First-principles data

He–Ni pair (neutral atoms, isolated), lowest-energy state found, zero impact parameter, as a function of c.m. collision energy; scalar-relativistic ωB97M-V (remark: not checked against measurements); closest-approach distance at 1000 eV: 0.2213 angstrom; closest-approach distance at 3000 eV: 0.1218 angstrom
Si–Rb pair (neutral atoms, isolated), lowest-energy state found, zero impact parameter, as a function of c.m. collision energy; scalar-relativistic ωB97M-V (remark: not checked against measurements); closest-approach distance at 1 eV: 2.221 angstrom; closest-approach distance at 3 eV: 1.973 angstrom; closest-approach distance at 10 eV: 1.642 angstrom; closest-approach distance at 30 eV: 1.347 angstrom; closest-approach distance at 100 eV: 1.032 angstrom; closest-approach distance at 300 eV: 0.744 angstrom
an isolated pair of neutral C and Sb atoms, lowest electronic state found, head-on collision, by centre-of-mass energy; scalar-relativistic MP2 (remark: not checked against measurements); closest-approach distance at 1 eV: 1.505 angstrom; closest-approach distance at 3 eV: 1.441 angstrom; closest-approach distance at 10 eV: 1.309 angstrom; closest-approach distance at 30 eV: 1.125 angstrom; closest-approach distance at 100 eV: 0.867 angstrom; closest-approach distance at 300 eV: 0.642 angstrom
F–Tc pair (neutral atoms, isolated), lowest-energy state found, zero impact parameter, as a function of c.m. collision energy; scalar-relativistic MP2 (remark: not checked against measurements); closest-approach distance at 1000 eV: 0.4581 angstrom
In–Sn pair (neutral atoms, isolated), lowest-energy state found, zero impact parameter, as a function of c.m. collision energy; scalar-relativistic ωB97M-V (remark: not checked against measurements); closest-approach distance at 1000 eV: 0.725 angstrom; closest-approach distance at 3000 eV: 0.524 angstrom
He–Au pair (neutral atoms, isolated), lowest-energy state found, zero impact parameter, as a function of c.m. collision energy; scalar-relativistic LDA (remark: not checked against measurements); closest-approach distance at 1 eV: 1.607 angstrom; closest-approach distance at 3 eV: 1.367 angstrom; closest-approach distance at 10 eV: 1.124 angstrom; closest-approach distance at 30 eV: 0.904 angstrom; closest-approach distance at 100 eV: 0.670 angstrom; closest-approach distance at 300 eV: 0.4796 angstrom
an isolated pair of neutral Sn and Te atoms, lowest electronic state found, head-on collision, by centre-of-mass energy; scalar-relativistic ωB97M-V (remark: not checked against measurements); closest-approach distance at 1 eV: 1.979 angstrom; closest-approach distance at 3 eV: 1.910 angstrom; closest-approach distance at 10 eV: 1.755 angstrom; closest-approach distance at 30 eV: 1.535 angstrom; closest-approach distance at 100 eV: 1.251 angstrom; closest-approach distance at 300 eV: 1.001 angstrom
Sr–Ru pair (neutral atoms, isolated), lowest-energy state found, zero impact parameter, as a function of c.m. collision energy; scalar-relativistic Hartree-Fock (remark: not checked against measurements); closest-approach distance at 3000 eV: 0.470 angstrom